Calculated properties

## Cs2PoBr6 (Fm-3m)
r²SCAN+rVV10 and r²SCAN results
wavenumber of the most intense infrared band: 176 cm^-1
integrated IR intensity (strongest peak): 652 km/mol
IR intensity summed over all modes: 773 km/mol
maximum polar LO phonon wavenumber: 200 cm^-1